Computed values

According to DFT (r2SCAN), a C atom occupying a N lattice site (C(N)) in WHfN₂ (P-6m2) (1-in-18 replacement) has an average DOS within approximately ±0.4 eV of the Fermi level of 0.297 states/eV per atom. At the WC level, pyrite-type NiS2 (Pa-3) shows an average DOS within approximately ±0.4 eV of the Fermi level of 0.728 states/eV per atom. At the DFT (PBE) level, a neutral Ba vacancy defect (Vac(Ba)) in NbZrBa₂O₆ (Fm-3m) (30 atoms per supercell) shows an average DOS within approximately ±0.4 eV of the Fermi level of 0.136 states/eV per atom. At the DFT (r2SCAN) level, La substituting for Y in YRh2 (Fd-3m) (25% La) shows an average DOS within approximately ±0.4 eV of the Fermi level of 0.650 states/eV per atom. According to DFT (r2SCAN), TiGeSi (P2₁/c) has an average DOS within approximately ±0.4 eV of the Fermi level of 0.322 states/eV per atom. At the DFT (PBEsol) level, a Ga atom occupying a Si lattice site (Ga(Si)) in Pt₃LaSi (Pmm2) (1-in-6 replacement) (remark: doubtful: it relaxed to a cell whose proportions differ from the given one's by over 8%) shows an average DOS within approximately ±0.4 eV of the Fermi level of 0.468 states/eV per atom. At the optB86b-vdW level, TaTiC₂ (R-3m) shows an average DOS within approximately ±0.4 eV of the Fermi level of 0.286 states/eV per atom. According to DFT (r2SCAN), GaAlSb2 (C2/m) (remark: doubtful) has an average DOS within approximately ±0.4 eV of the Fermi level of 0.364 states/eV per atom.